Computed values

rocksalt scandium monocarbide(001) surface, 9.3 Å thick film / PBEsol / electron work function: 4.12 eV
InGaSe3 (R3m), sheet, 2 layers / PBE+D3(BJ) (remark: doubtful) / electron work function: 6.14 eV
rhombohedral CoAg(11-20) surface (R-3m), 8.1 Å thick film / WC / electron work function: 3.93 eV
rhombohedral TiNbC2(11-20) surface (R-3m), 7.7 Å thick film / PBEsol / electron work function: 3.90 eV